Cs3PaU2O9 (P-3m1); HSE06; calculated band gap 3.82 eV